PBEsol on HSE06 geometries run on HfZrO4 (Pc), Fe on Hf's site, polar orthorhombic phase, Hf and Zr in alternate (001) planes, charge +1, spin 5/2, about C1 symmetry, nucleus: Zr with 7 O at 2.03 to 2.25 Å, 3.31 Å from the atom with the most spin (remark: hardly checked against measurements for such a metal; a lower, rearranged state exists; not a gapped ground state in this method; the isotropic part lacks core polarization) finished: Zr-91 spin-dipolar hyperfine constant A_dip (A∥ = A_iso + 2A_dip) = -0.45 MHz
DD-PBE0 on HSE06 geometries run on monoclinic zirconium dioxide, Nb–vacancy defect pair (Nb_Zr–Vac_O), charge +2, spin 1/2, on the O site with 3 Zr at a mean 2.09 Å, about C1 symmetry, nucleus: Zr with 7 O at 2.05 to 2.28 Å, 3.4 Å from the atom with the most spin (remark: hardly checked against measurements for such a metal; the isotropic part lacks core polarization) finished: Zr-91 spin-dipolar hyperfine constant A_dip (A∥ = A_iso + 2A_dip) = -0.91 MHz